When the (100) surface of LiP5 in Pna21 (15.8 Å film) is calculated with DFT (PBEsol) (remark: doubtful: the cells may differ in a second way, such as a distortion that only some of them made, so their differences needn't come from the stated change), the ionization potential is 4.56 eV. When the (10-10) facet of 4H-SiC (hydrogen-terminated film, 10.7 Å thick) is calculated with PBE+D3, the ionization potential is 5.04 eV. We ran SevenNet-l3i5 (machine-learned potential) on CeTe3 in Cmcm (remark: doubtful: it includes the strain energy of another functional's geometry) and found that its heat of formation is -0.97 eV per atom. When HfTiO4 in C2/m is calculated with B3LYP, the calculated band-gap energy is 5.04 eV. Experimentally, HfTiO4 (orthorhombic, Pbcn) has an optical gap of 3.42 eV (nanostructure, nanocrystalline sputtered film, allowed indirect transition, optical transmission). We ran rev-vdW-DF2 on a vanadium dopant on a platinum site in 1T-PtSe2 ((0001)-oriented, in-plane biaxial strain of +1.5%, 1 of 9 sites doped) and found that its lattice parameter along the a axis is 3.830 angstrom, its unit-cell parameter c is 4.959 angstrom, its mean dopant-site bond length (CN = 6) is 2.537 angstrom and its relative change in volume per atom is 1.292 %. When the (110) facet of CsCl-type MgAu (thickness t = 9.3 Å) is calculated with DFT (PBE), the vacuum work function is 4.11 eV. We ran DFT (PBEsol) on the (001) surface of W2Re in Fmmm (6.6 Å film) (remark: doubtful: it includes the strain energy of another functional's geometry) and found that its surface energy σ is 3.68 J/m². We ran DFT (PBE) on hexagonal Sr2H3NO6 in P-62m and found that its frequency of the highest optical mode at Γ in the computed cell is 3714 cm-1. When a neutral silicon-on-tin antisite defect (next to 4 Ge) in monoclinic ordered Sn0.2Si0.3Ge0.5 in Cm (30-atom supercell) is calculated with DFT (PBE), the density of electronic states g(E) within roughly 0.4 eV on either side of the Fermi level is 0.072 states/eV per atom. When the (001) facet of monoclinic RuCo5 in P2/m (thickness t = 18.6 Å) is calculated with DFT (r2SCAN), the density of electronic states g(E) within roughly 0.2 eV on either side of the Fermi level is 0.791 states/eV per atom, the electron spin polarization in an energy window around E_F is -40.31 % and the largest local magnetic moment (spin contribution) is 1.995 μ_B. When trigonal HfSeTe in P3m1 is calculated with DFT-LDA, the density of electronic states g(E) within roughly 0.2 eV on either side of the Fermi level is 0.235 states/eV per atom and the average band velocity magnitude at E_F is 4.265 10⁵ m/s. We ran PBE+D3 on Cd4Se3S in P-43m and found that its bulk modulus K is 53 GPa. When a neutral silicon-on-palladium antisite defect in MnP-type PdSi (32-atom simulation cell, Si-rich chemical potentials) is calculated with DFT (PBEsol), the ΔE_f is 1.55 eV. When a neutral S vacancy (site 3 of 3) in W2S3Te in P3m1 (24-atom cell) is calculated with PBE+D3(BJ), the average outward movement of the atoms coordinating the defect site is -0.033 angstrom and the maximum host-atom displacement Δr_max is 0.041 angstrom. When N substituting for O (next to 4 Mg and 2 Zn) in Mg6CrZnO8 in P4/mmm (1 in 16) is calculated with DFT (r2SCAN), the density of electronic states g(E) within roughly 0.4 eV on either side of the Fermi level is 0.034 states/eV per atom, the electron spin polarization in an energy window around E_F is 99.99 %, the net spin magnetic moment per cell is 7 μ_B and the largest local magnetic moment (spin contribution) is 2.808 μ_B. When the (100) facet of monoclinic ordered Hf0.5Zr0.5O2 in P2_1 (thickness t = 10.1 Å) is calculated with DFT (PBE), the calculated band-gap energy is 3.41 eV.